Simulation summary

formula	space group	case	method	result
Ag3Cd2In	P-3m1	-	DFT-r2SCAN	charge-current spin polarization P_j (majority spin positive) 0.00 %; min. plasma freq. over all directions 7.57 eV; ħω_p (largest principal component) 8.14 eV; resistivity scaling figure of merit ρ_0 × λ 11.8 10⁻¹⁶ Ω m²; ρλ figure of merit along the optimum axis 11.1 10⁻¹⁶ Ω m²; ρ_0λ along the worst transport axis 13.2 10⁻¹⁶ Ω m²
SnZnAg2S4	No. 121	bands: hse06, direction: fastest, kelvin: 300, field: 100, length: 50	ensemble Monte Carlo (on r2SCAN's valleys corrected by HSE06)	transient electron drift velocity averaged over the initial 50 nm at 100 kV/cm 2.55 10⁷ cm/s; electron drift mobility in the field direction from Monte Carlo simulation 760 cm² V⁻¹ s⁻¹
GeNb9O9Cl20F	No. 8	-	r2SCAN+D4	average volume per atom 21.2 Å^3/atom
WKO3	No. 221	-	r2SCAN+rVV10	theoretical band gap E_g 0.00 eV
Te2Se	C2	-	DFT-r2SCAN	magnetic moment 0.00 μ_B/atom
Cr2NiO7	No. 4	-	a learned potential, on a structure that the potential relaxed and DFT didn't	equilibrium volume V_0 from ML force field relaxation only (no DFT relaxation) 14.73 Å^3/atom; MLFF formation energy E_form of the MLFF-optimised structure without DFT re-optimisation -1.498 eV atom⁻¹; MLP-predicted formation energy with respect to competing phases for a structure relaxed by the MLP only, without DFT 36 meV/atom
SbTe2	No. 164	-	r2SCAN+D4	formation energy -0.04 eV atom⁻¹
Al3Si	No. 221	spin-orbit: if heavy	anisotropic Eliashberg theory in r2SCAN	r2SCAN superconducting critical temperature from the anisotropic Eliashberg equations with any spin–orbit coupling (SOC) correction applied 6.8 K
Ca4N2F	No. 123	-	r2SCAN, from the Fermi surface	mean plasma frequency 0.68 eV
Zn3Mg2O8H8Br6	No. 2	-	r2SCAN+rVV10	bulk modulus B_0 29 GPa
Ga13O2N11	No. 119	-	DFT-PBEsol	bulk modulus B_0 168 GPa
TlTi2C MAX phase	-	spin-orbit: if heavy	the Boltzmann equation for a metal (r2SCAN, scaled by Ziman's formula, with PBEsol's spin-orbit correction)	ρ_ph(77 K) from Ziman's formula (r2SCAN, with any SOC correction) 1.35 micro-ohm cm
Ta2CS2	R-3m	-	DFT (LDA)	bulk modulus B_0 79 GPa
MnCoBi2O6	No. 14	-	r2SCAN+U	bulk modulus B_0 109 GPa
Hf2HgC	R-3m	-	DFT-r2SCAN	formation energy -0.72 eV atom⁻¹
Ba2SrPd2	R-3	(0001) surface	DFT-r2SCAN	γ_surf 0.47 J/m^2